First-principles data

At the RPBE level, Fe₅B₆(131) (Cmmm) shows an adsorption energy of H by RPBE of -0.35 eV, an adsorption energy of CH3 by RPBE of 0.43 eV and an adsorption energy of H less that of CH3 by RPBE of -0.78 eV. According to RPBE, CuAl2-type iron digermanide(101) (slab: large) has an adsorption energy of H by RPBE of 0.08 eV, an adsorption energy of N by RPBE of 0.91 eV and an adsorption energy of H less that of N by RPBE of -0.825 eV. According to RPBE, FeNi₄(121) (I4/m) has an adsorption energy of H by RPBE of -0.43 eV, an adsorption energy of OH by RPBE of -0.07 eV and an adsorption energy of H less that of OH by RPBE of -0.36 eV. According to RPBE, the (100) surface of Sc4Sb3 (I-43d) has an adsorption energy of H by RPBE of -0.87 eV. According to RPBE, MnNi₄Al₃(110) (Im3̄m) has an adsorption energy of H by RPBE of -0.36 eV, an adsorption energy of S by RPBE of -1.64 eV and an adsorption energy of H less that of S by RPBE of 1.28 eV. At the RPBE level, Zn₂VO₄(001) (P4₁22) (slab: large) shows an adsorption energy of H by RPBE of -0.20 eV. According to RPBE, FePd₈(301) (I4/mmm) has an adsorption energy of H by RPBE of -0.44 eV. At the RPBE level, Cu3Pd13S7 (R3m) (remark: −0.48 eV on another face) shows an adsorption energy of H by RPBE of -0.15 eV. According to RPBE, the (31-1) surface of Au9Sn (C2/m) has an adsorption energy of H by RPBE of 0.24 eV, an adsorption energy of OH by RPBE of 0.50 eV and an adsorption energy of H less that of OH by RPBE of -0.26 eV. At the RPBE level, the (102) surface of TiNbIr2 (P4/mmm) shows an adsorption energy of H by RPBE of -0.587 eV. At the RPBE level, LaMg₆Sn₂(112) (P4/mmm) shows an adsorption energy of H by RPBE of -0.29 eV. According to RPBE, Zr₃Zn(001) (I4/mmm) has an adsorption energy of H by RPBE of -0.94 eV. At the RPBE level, the (0001) surface of Ti4ZnN2 (P63/mmc) (slab: large) shows an adsorption energy of H by RPBE of -1.283 eV. At the RPBE level, LiZn₁₂(101) (I4/mmm) (remark: relaxed again to a volume 10% larger than its try's) shows an adsorption energy of H by RPBE of -0.06 eV, an adsorption energy of OH by RPBE of -0.74 eV and an adsorption energy of H less that of OH by RPBE of 0.69 eV. According to RPBE, TiTaC₂(101̄4) (R3̄m) has an adsorption energy of H by RPBE of 0.17 eV, an adsorption energy of N by RPBE of 0.47 eV and an adsorption energy of H less that of N by RPBE of -0.30 eV. According to RPBE, NiVTe₂(010) (Pmna) has an adsorption energy of H by RPBE of 0.41 eV, an adsorption energy of N by RPBE of 1.18 eV and an adsorption energy of H less that of N by RPBE of -0.77 eV.